crystal & space group & system & functional & remark & A_iso(¹²⁵Te) [MHz] & anisotropic ¹²⁵Te hyperfine constant b (A∥ = a + 2b) [MHz] \\
\hline
diamond cubic Si & Fd3̄m & In–Te defect pair (InSi–TeSi), charge 0, spin 1/2, about C3v symmetry, nucleus: Te with 3 Si at 2.60 to 2.61 Å and 1 In at 2.85 Å, part of the defect, 2.6 Å from the atom with the most spin & HSE06 & the cell is far too small for this state; the isotropic part lacks core polarization; in a test radical the isotropic part was over 25% off the all-electron value & -2342 & -31.2 \\